Calculated properties

bare Mo(110), reaction [C4H9S]* + Mo(C6H6)2 → [C4H9S]Mo(C6H6)* + C6H6 at a full inhibitor layer of butanethiol (bound by BuSH → C4H9S* + ½ H2; 5.9 per nm²), less one molecule per cell,, 1.54 nm² cell
functional: r2SCAN+rVV10
remark: not checked against measurements; a structure isn't fully relaxed; from a constrained structure, not a true saddle; its electronic state is in doubt
transition-state energy referenced to the reactants at infinite separation: 4.87 eV

EtOH adsorbed on bare bixbyite In2O3(111), coverage 0.56 per nm², intact
functional: r2SCAN+rVV10
Bader net charge on the adsorbed molecule or its fragments: 0.02 e
vacuum energy level shift on adsorption: -0.41 eV

RuAl (Pm-3m), Mn on Al's site, rich limits set by the pure elements or spontaneous vacancies, ignoring other compounds
functional: optB86b-vdW on r2SCAN geometries
remark: not checked against measurements
heat of solution of bulk manganese at the Ru-rich limit: -0.23 eV
heat of solution of bulk manganese at the Al-rich limit: 1.03 eV

bare (001) surface of C54-TiSi2, Ge atom (bonded to 4 H, and to 2 Si and 2 Ti of the surface) of intact adsorbed GeH4, coverage 0.64 per nm²
functional: RPBE ΔSCF on r2SCAN+rVV10 geometries
remark: not checked against measurements; the thin slab distorts; the surface is metastable, as it has a lower form; partly dissociated, with a bond stretched by over 18%; a 3p hole stands in for the 3d one; at best metastable, as a reacted form is lower
ΔEB(Ge 3d5/2) relative to Ge bound to 4 H in GeH4(g), with the adsorbate-free work function φ added to the Fermi-referenced EB: -3.26 eV

bare W(110) surface, reaction Hf(NMe2)4 → C8H23HfN4* + H* (by C-H scission; Hf(NMe2)4 = tetrakis(dimethylamido)hafnium) at a full inhibitor layer of iodoethane (bound by EtI → C2H4* + I* + ½ H2; 2.7 per nm²), less one molecule per cell,, 1.48 nm² cell, gas at 10 Pa
functional: transition-state theory on optB88-vdW//r2SCAN+rVV10
remark: not checked against measurements; the inhibitors move aside, over an unknown barrier; the reference layer relaxed to a lower form; with estimated vibrations
Arrhenius activation energy of the reaction from the adsorbed state at 250 °C: 0.84 eV
decadic logarithm of the rate coefficient in s⁻¹ for reaction out of the adsorbed state at 250 °C: 0.5
log10(k_rev/s⁻¹) at 250 °C: -0.5
log10 of the reaction probability per surface collision at 250 °C: -9.0

glassy InGaZnO4, Ga atom (bonded to 4 O; 2.04 Å from the defect) at an O vacancy (charge 0; the missing O was bonded to 2 In, 1 Ga and 1 Zn; nearest metals In at 1.9 Å, Zn at 2.0 Å, Ga at 2.0 Å, In at 2.1 Å and Zn at 3.3 Å)
functional: HSE06 on r2SCAN geometries
remark: such values missed their lab check; a learned potential made the glass
⁷¹Ga quadrupole coupling constant (C_Q): 16.7 MHz

SiC (P63mc), Se on Si's site at the double Shockley stacking fault (6,2) on (0001), 4H polytype, Zhdanov numbers counted towards the Si face, charge 0
functional: r2SCAN (VASP)
ΔV_rel at a site remote from the fault plane: 8.8 Å³

gaseous SbHCl2
functional: PBE0-D3(BJ)
electric dipole moment: 2.61 D
highest occupied molecular orbital eigenvalue, ε_HOMO: -8.00 eV
calculated E_gap (HOMO-LUMO): 6.11 eV
zero point energy: 24.3 kJ/mol
standard absolute molar entropy, 298 K: 314 J/(mol K)
wavenumber of the strongest IR-active mode in the harmonic approximation: 1938 cm^-1

fluorine-passivated α-Al2O3(0001) with 15.3 fluorine atoms per nm², ligand transfer F* + GeCl4 → Cl* + GeFCl3, which hands Cl to a top Al atom (originally bonded to 3 O and 3 F), 1.37 nm² cell
functional: HSE06-D3(BJ)//r2SCAN+rVV10
remark: r2SCAN+rVV10 missed its lab check on barriers; a lower path may exist; a surface atom is also pulled from its site
forward activation barrier starting from the adsorbed reactant: 3.46 eV
energy of the TS referenced to the separated reactants: 3.03 eV
transition-state energy relative to the adsorbed products: 0.89 eV
overall activation barrier including product desorption (maximum energy increase from any state to a subsequent one): 3.46 eV

amorphous SiO2, one Cl2 molecule, at one cell's bottleneck, in a ring of 7 Si and 7 O atoms, centred 2.2 Å from the nearest atom of the undisturbed glass, closest contact Cl to O 2.79 Å, at the transition state
functional: r2SCAN+rVV10
remark: a learned potential made the glass
highest harmonic vibrational wavenumber of the guest in the rigid glass: 560 cm^-1
harmonic wavenumber ν̃ of the 2nd highest guest mode in a rigid glass matrix: 230 cm^-1
3rd highest guest harmonic frequency in the frozen-host approximation: 220 cm^-1
guest harm. vib. freq. (4th highest, glass fixed): 160 cm^-1
guest harm. vib. freq. (5th highest, glass fixed): 160 cm^-1

amorphous HfO2 with 6.7 OH/nm², reaction C6H11O* + H2 → C6H12O + H* at a full inhibitor layer of 3-hexyne (bound by hexyne + H* → C6H11*; 2.5 per nm²), 1.19 nm² cell
functional: r2SCAN+rVV10
remark: this method missed its lab check on layers' densities and losses; one patch of a glass that a learned potential made; the reference surface relaxed to a lower form
reaction energy from the separated reactants to the adsorbed products: 1.11 eV
reaction energy to the fully separated products, referenced to the separated reactants: 2.27 eV
byproduct desorption energy, E_des: 1.16 eV

wz-GaN:Li,Ta with 12.5% Li and 12.5% Ta as percentages of all cation sites, stress-free, one quasi-random Ga36Li6Ta6N48 cell
functional: r2SCAN+rVV10
effective coordination number of N: 3.8
average bond length of N: 1.955 Å

O-site vacancy in 1:5 In:Ga amorphous oxide (cation atomic ratio), 180-atom sample no. 3, Fermi level at the conduction band minimum, against ½O2
functional: DFT-HSE06
remark: a learned potential made the glass; not checked against measurements
ΔEf of the most stable configuration among the sites, q = +2: 2.61 eV
ΔEf of the most stable configuration among the sites, q = 0: 2.76 eV

HfO2:Be (Pca2₁, 6.25% cation-site substitution, 3.12% of O sites vacant for charge balance), stress-free, one quasi-random Hf30Be2O62 cell, uniform polarization reversal through the tetragonal structure
functional: r2SCAN+rVV10
remark: the tetragonal structure is distorted
mean anion shift relative to the cation sublattice: 0.478 Å
path-averaged effective charge of an anion: -1.97 e

model 2 of the a-SiO2/a-InGaZnO4 interface with a nearby O vacancy and added F, 5.7 Å into the amorphous SiO2 from interface 1
functional: HISS
remark: one site in one model; not checked against measurements
passivation reaction energy at the midgap Fermi level of amorphous InGaZnO4, chemical potential set by F2 molecules (negative if exothermic): -4.96 eV
ΔE_pass for HF → passivated defect + 1/2 H2, EF at midgap of a-InGaZnO4 (negative = exothermic): -1.92 eV

Ti(HBr)N on N/Ti-terminated TiN(100)
functional: rev-vdW-DF2
remark: this method missed its lab check; some starts fell apart, so it may be short-lived
ΔE_form (ref. Ti(s), HBr(g), NH3(g), H2(g)): 0.52 eV

pristine p(2×2)-reconstructed Si(100) with buckled dimers, Cl atom (bonded to In) of intact adsorbed InCl3, coverage 0.85 per nm²
functional: r2SCAN on r2SCAN+rVV10 geometries
remark: partly dissociated, with a bond stretched by over 18%; at best metastable, as a reacted form is lower
ground-state Bader charge of Cl: -0.57 e

gaseous Ge(OH)4⁻, doublet, anion of: tetrahydroxygermane
functional: ωB97X-D3(BJ)
Hirshfeld charge of the germanium atom: 0.27 e
lowest Hirshfeld charge on a single hydroxo ligand: -0.34 e
highest Hirshfeld charge on an OH ligand: -0.30 e
unpaired spin population on germanium from Hirshfeld analysis: 0.59
lowest Hirshfeld spin on a single OH ligand: 0.04
maximum Hirshfeld spin population on a single hydroxo ligand: 0.16

bare Cu(111) surface, reaction Hf(OiPr)4 → C12H27HfO4* + H* (by C-H scission; Hf(OiPr)4 = tetraisopropoxohafnium) at a full inhibitor layer of acetylacetone (enol) (bound by Hacac → C5H7O2* + ½ H2; 2.7 per nm²), 1.48 nm² cell
functional: r2SCAN+rVV10
remark: not checked against measurements; a product has no bond to the surface, and might desorb; the inhibitors move aside, over an unknown barrier
reaction energy from the separated reactants to the adsorbed products: -1.42 eV

SiO2 on the polar faces of Al0.25Ga0.75N, Ga atom (bonded to 4 N at 1.92 to 1.95 Å; 1.4 Å into the Al0.25Ga0.75N from the interface at the N face (000-1) of Al0.25Ga0.75N) in a stack
functional: DFT-HSE06
remark: one small model of the interface
gallium partial atomic charge (IAO scheme, ground state): 0.89 e

wurtzite GaN, N vacancy neighboring a Ge atom occupying a Ga lattice site, in its lowest form at each charge
functional: DFT-r2SCAN
remark: not checked against measurements
lowest principal value of the force dipole tensor at defect charge q = 0 (positive when it dilates the crystal): -8.6 eV
middle principal value of the elastic dipole tensor Pij at q = 0 (positive = expands the crystal): -8.6 eV
highest principal component of the elastic dipole tensor, P_max (charge state 0, positive for expansion of the host): 14.0 eV

AlTi2C (P6_3/mmc), oxygen trapped by the carbon vacancy
functional: DFT-r2SCAN
remark: not checked against measurements
common logarithm of the vacancy content per matrix atom that puts half of the O in O–vacancy complexes at 100 °C: -40.5
common logarithm of the vacancy content per matrix atom that puts half of the O in O–vacancy complexes at 400 °C: -22.7
common logarithm of the vacancy content per matrix atom that puts half of the O in O–vacancy complexes at 800 °C: -14.4

gaseous SnMe2Br, name: bromodimethyltin
functional: r2SCAN-D4//ωB97X-D3(BJ)
remark: not checked against measurements
IE_v: 7.80 eV
adiabatic IE: 6.98 eV
EA_vert: 1.53 eV
EA (adiabatic): 2.28 eV
vertical photodetachment energy of the anion: 2.64 eV

Ru (P6_3/mmc), freestanding 1.17-nm-thick (10-10)-oriented thin film, 10 atomic layers, both faces Ru-terminated and cut 0.78 Å above the next layer, with 8.7 O atoms/nm² adsorbed in an ordered layer on the top face
functional: PBEsol on rescaled r2SCAN geometries
remark: functionals differ widely on its moments
largest atomic moment, m_max: 0.14 μ_B
min. on-site moment μ_min (negative if antiparallel to μ_max): 0.00 μ_B
signed sum of atomic magnetic moments in the 11-atom cell: 0.17 μ_B

gas-phase reaction BH3(CO) → BH3 + CO
functional: a collision-limit estimate on r2SCAN-D4//PBE0-D3(BJ)
remark: not checked against measurements
upper bound on log10(k∞/s⁻¹) at 200 °C: 0.5
upper bound on log10(k∞/s⁻¹) at 300 °C: 3.4
upper bound on log10(k∞/s⁻¹) at 400 °C: 5.4

gas-phase dissociation Ta(NEtMe)3 → Ta(NEtMe)2 + NEtMe
functional: PBE0-D3(BJ)//ωB97X-D3(BJ)
remark: not checked against measurements
bond dissociation energy at 0 K: 3.53 eV

gas-phase dissociation ZnCpCl⁺ (rearranged) → ZnCl⁺ + Cp
functional: ωB97M-V//ωB97X-D3(BJ)
remark: not checked against measurements
ΔE of dissociation at 0 K: 3.24 eV

amorphous indium zinc oxide with an atomic In:Zn ratio of 1:1, In atom (neighbours O at 2.08, 2.12, 2.19, 2.21, 2.37 and 2.61 Å; nearest metal Zn at 2.96 Å; 5.15 Å from the defect) at an O vacancy (charge +1; the missing O was bonded to 3 In and 1 Zn; nearest metals In at 2.1 Å, In at 2.5 Å, Zn at 2.6 Å, In at 2.9 Å and Zn at 3.4 Å)
functional: LAK on r2SCAN geometries
remark: not checked against measurements; a learned potential made the glass; it may ionize in a larger cell; the isotropic part lacks core polarization; this form is never the stable one in HSE06
isotropic hyperfine parameter a for In-115: 175 MHz
principal value of A(¹¹⁵In) with the smallest magnitude: 169 MHz
¹¹⁵In hyperfine interaction along the principal axis of second-strongest coupling: 170 MHz
¹¹⁵In hyperfine coupling tensor principal component (largest in magnitude): 185 MHz

W(110) (bare) versus SiOCH, represented by methylated amorphous SiO2 with 2.8 Si–CH3 and 1.4 OH per nm², initial uptake of bis(ethylcyclopentadienyl)ruthenium after the inhibitor 3-hexyne (100 Pa; a full layer wherever it stays), precursor at 10 Pa
functional: transition-state theory on r2SCAN+rVV10 (no better than guessing on published processes)
remark: this method missed its lab check on sticking probabilities; first steps on ideal surfaces, not a film's selectivity; one patch of a glass that a learned potential made; the limits are for a further step that takes 1 s or no time; the slab may have a lower form; this approach missed its lab check on selectivity; uptake on SiOCH may be too high; uptake on W(110) is rough
lower bound on log10(r_uptake on W(110) / r_uptake on SiOCH) at 150 °C: 1.6
maximum log10 ratio of uptake rates, W(110) over SiOCH, at 150 °C (upper bound): 5.6

gaseous Sb(SiMe3)3, name: tris(trimethylsilyl)antimony
functional: ωB97M-V//ωB97X-D3(BJ)
remark: not checked against measurements; the ion is at best metastable
EA (adiabatic): -0.47 eV
vertical photodetachment energy of the anion: 1.03 eV

slab model of the monoclinic Hf0.5Zr0.5O2 (110) surface (P21/c, free-standing, 5 cation layers), Hf and Zr in alternate planes, bare
functional: r2SCAN+rVV10
remark: not checked against measurements; the k-mesh can miss a band edge
ionization energy (IE) on the side with the higher vacuum energy: 5.70 eV
surface ionization potential on the side where the vacuum level lies lower: 5.60 eV
EA (higher-vacuum-level surface): 1.87 eV
EA (lower-vacuum-level face): 1.78 eV
calculated band-gap energy (counting any surface states): 3.8 eV

gas-phase dissociative electron attachment e⁻ + GaMe2(OAc) → GaMe2⁻ + OAc
functional: B2GP-PLYP-D3(BJ)//ωB97X-D3(BJ)
remark: not checked against measurements
thermochemical threshold at 0 K: 4.10 eV